{"compound": "orthorhombic Ba6Au5Sn", "space_group": "Immm", "method": "r2SCAN", "small-sphere absorption in water over the 400–700 nm range [μm²/μm³]": 32, "small-sphere absorption in water over the 700–1350 nm range [μm²/μm³]": 8.7}
{"compound": "cubic ZnNi5Se8", "space_group": "F-43m", "method": "r2SCAN", "partial DOS of Zn 3d states at EF per eV and Zn atom": 0.025, "partial DOS of Ni 3d states at EF per eV and Ni atom": 0.46, "partial DOS of Se 4p states at EF per eV and Se atom": 0.47}